We ran r²SCAN on Gd<sub>4</sub>NiTe<sub>2</sub> (gadolinium nickel telluride) (space group Pnma, orthorhombic) and found that its total magnetic moment per atom is 4.44 Bohr magnetons per atom.
We ran r²SCAN+rVV10 on rhombohedral PbPr2I2 (lead praseodymium iodide) (space group No. 166) (remark: 4f moments left out) and found that its total magnetic moment per atom is 0.00 Bohr magnetons per atom.
We ran GGA-PBEsol on trigonal intermetallic TbRh3Sn2 (space group No. 164) (remark: 4f moments left out) and found that its total magnetic moment per atom is 0.00 Bohr magnetons per atom.
We ran r²SCAN on AuAl<sub>35</sub>N<sub>36</sub> (gold aluminum nitride) (space group P3m1, trigonal) (remark: the magnetic order is undecided) and found that its total magnetic moment per atom is 0.03 Bohr magnetons per atom.
We ran r²SCAN+rVV10 on triclinic TcZn15Sn16Sb16P16 (space group No. 1) and found that its total magnetic moment per atom is 0.00 Bohr magnetons per atom.
We ran HSE06+D3 on β-tellurium dioxide and found that its total magnetic moment per atom is 0.00 Bohr magnetons per atom.
When Cu<sub>4</sub>In intermetallic (space group Imma, orthorhombic) is calculated with r²SCAN, the total magnetic moment per atom is 0.00 Bohr magnetons per atom.
We ran r²SCAN on Mn6Ni16As7 (space group Fm-3m) (remark: the magnetic order is undecided) and found that its total magnetic moment per atom is 0.89 Bohr magnetons per atom.